gas-phase reaction TaF3 → TaF2 + F
functional: PBE0-D3(BJ)
remark: a ground state's spin is unsure
ΔH_diss(298 K) of the bond: 601.9 kJ mol⁻¹
reaction entropy change at 298 K, 1 bar: 146 J/(mol K)

the gas-phase reaction GaMe2(OSiMe3) → GaMe2 + OSiMe3
functional: ωB97M-V//PBE0-D3(BJ)
remark: not checked against measurements
ΔH_diss(298 K) of the bond: 469.1 kJ mol⁻¹
ΔGr at 298 K and 1 bar: 419 kJ mol⁻¹
ΔGr at 500 K and 1 bar: 382 kJ mol⁻¹
ΔGr at 700 K and 1 bar: 346 kJ mol⁻¹

gas-phase reaction NiCl2(OMe2) → NiCl2 + Me2O
functional: CCSD(T)//PBE0-D3(BJ)
remark: the program warned about an electronic state
ΔH_diss(298 K) of the bond: 109.2 kJ mol⁻¹

gas-phase reaction Mg(acac)2(OMe2) → Mg(acac)2 + Me2O, acac: acetylacetonato
functional: PBE0-D3(BJ)
remark: not checked against measurements
ΔH_diss(298 K) of the bond: 40.3 kJ mol⁻¹
reaction entropy change at 298 K, 1 bar: 144 J/(mol K)

the gas-phase reaction Fe(iPr-amd)3 → Fe(iPr-amd)2 + iPr-amd, iPr-amd: N,N'-diisopropylacetamidinato
functional: ωB97M(2)//PBE0-D3(BJ)
remark: not checked against measurements; a ground state's spin is unsure
ΔH_diss(298 K) of the bond: 183.6 kJ mol⁻¹

gas-phase reaction TaCl4(NMe2) → TaCl3(NMe2) + Cl
functional: ωB97M-V//PBE0-D3(BJ)
ΔH_diss(298 K) of the bond: 359.4 kJ mol⁻¹
ΔGr at 298 K and 1 bar: 318 kJ mol⁻¹
ΔGr at 500 K and 1 bar: 290 kJ mol⁻¹
ΔGr at 700 K and 1 bar: 263 kJ mol⁻¹

gas-phase reaction SiH2(NMe2)2 → SiH2(NMe2) + NMe2
functional: PBE0-D3(BJ)
remark: not checked against measurements
ΔH_diss(298 K) of the bond: 366.0 kJ mol⁻¹
reaction entropy change at 298 K, 1 bar: 195 J/(mol K)

gas-phase reaction RhCp(chd) → RhCp + chd, chd: 1,3-cyclohexadiene
functional: r²SCAN-D4//PBE0-D3(BJ)
remark: not checked against measurements
ΔH_diss(298 K) of the bond: 349.3 kJ mol⁻¹

gas-phase reaction SnH3(OtBu) → SnH3 + OtBu
functional: ωB97M(2)//PBE0-D3(BJ)
remark: not checked against measurements
ΔH_diss(298 K) of the bond: 333.5 kJ mol⁻¹

gas-phase reaction PtCl2(cod) → PtCl(cod) + Cl, cod: 1,5-cyclooctadiene
functional: CCSD(T)//PBE0-D3(BJ)
remark: not checked against measurements
ΔH_diss(298 K) of the bond: 351.6 kJ mol⁻¹

the gas-phase reaction Hf(OMe)4(PMe3) → Hf(OMe)4 + PMe3
functional: ωB97M-V//PBE0-D3(BJ)
remark: not checked against measurements
ΔH_diss(298 K) of the bond: 47.2 kJ mol⁻¹
ΔGr at 298 K and 1 bar: 5 kJ mol⁻¹
ΔGr at 500 K and 1 bar: -27 kJ mol⁻¹
ΔGr at 700 K and 1 bar: -57 kJ mol⁻¹

gas-phase reaction Ca(OEt)2 → Ca(OEt) + OEt
functional: r²SCAN-D4//PBE0-D3(BJ)
remark: not checked against measurements
ΔH_diss(298 K) of the bond: 378.4 kJ mol⁻¹

gas-phase reaction Ti(MeCp)(NEt2)3 → Ti(MeCp)(NEt2)2 + NEt2
functional: ωB97M(2)//PBE0-D3(BJ)
remark: not checked against measurements
ΔH_diss(298 K) of the bond: 280.0 kJ mol⁻¹

the gas-phase reaction SnMe3(dmp) → SnMe3 + dmp, dmp: 3-dimethylaminopropyl
functional: PBE0-D3(BJ)
remark: not checked against measurements
ΔH_diss(298 K) of the bond: 274.1 kJ mol⁻¹
reaction entropy change at 298 K, 1 bar: 208 J/(mol K)

gas-phase reaction Mo(SiH3)F5 → MoF5 + SiH3
functional: CCSD(T)//PBE0-D3(BJ)
remark: not checked against measurements
ΔH_diss(298 K) of the bond: 102.7 kJ mol⁻¹

gas-phase reaction BCl2(NEtMe) → BCl(NEtMe) + Cl
functional: r²SCAN-D4//PBE0-D3(BJ)
remark: not checked against measurements
ΔH_diss(298 K) of the bond: 486.6 kJ mol⁻¹

gas-phase reaction Ir(acac)(CO)2 → Ir(CO)2 + acac, acac: acetylacetonato
functional: ωB97M-V//PBE0-D3(BJ)
remark: not checked against measurements; spin-orbit coupling is treated only roughly
ΔH_diss(298 K) of the bond: 417.6 kJ mol⁻¹
ΔGr at 298 K and 1 bar: 355 kJ mol⁻¹
ΔGr at 500 K and 1 bar: 312 kJ mol⁻¹
ΔGr at 700 K and 1 bar: 270 kJ mol⁻¹

the gas-phase reaction Sb(OH) → Sb + OH
functional: CCSD(T)//PBE0-D3(BJ)
remark: not checked against measurements
ΔH_diss(298 K) of the bond: 288.3 kJ mol⁻¹

gas-phase reaction AlH2Ph → AlH2 + Ph
functional: r²SCAN-D4//PBE0-D3(BJ)
remark: not checked against measurements
ΔH_diss(298 K) of the bond: 359.4 kJ mol⁻¹

gas-phase reaction As(NiPr2)3 → As(NiPr2)2 + NiPr2
functional: ωB97M-V//PBE0-D3(BJ)
remark: not checked against measurements
ΔH_diss(298 K) of the bond: 209.2 kJ mol⁻¹
ΔGr at 298 K and 1 bar: 135 kJ mol⁻¹
ΔGr at 500 K and 1 bar: 87 kJ mol⁻¹
ΔGr at 700 K and 1 bar: 39 kJ mol⁻¹

gas-phase reaction BH2(NEtMe) → BH(NEtMe) + H
functional: r²SCAN-D4//PBE0-D3(BJ)
remark: not checked against measurements
ΔH_diss(298 K) of the bond: 422.1 kJ mol⁻¹

the gas-phase reaction InBr3(CO) → InBr3 + CO
functional: r²SCAN-D4//PBE0-D3(BJ)
remark: this method missed its lab check
ΔH_diss(298 K) of the bond: 29.6 kJ mol⁻¹

gas-phase reaction Mo(OEt)6 → Mo(OEt)5 + OEt
functional: ωB97M-V//PBE0-D3(BJ)
remark: not checked against measurements
ΔH_diss(298 K) of the bond: 201.8 kJ mol⁻¹
ΔGr at 298 K and 1 bar: 136 kJ mol⁻¹
ΔGr at 500 K and 1 bar: 90 kJ mol⁻¹
ΔGr at 700 K and 1 bar: 45 kJ mol⁻¹

gas-phase reaction ZrF2(OH)2 → ZrF2(OH) + OH
functional: ωB97M(2)//PBE0-D3(BJ)
remark: not checked against measurements
ΔH_diss(298 K) of the bond: 532.8 kJ mol⁻¹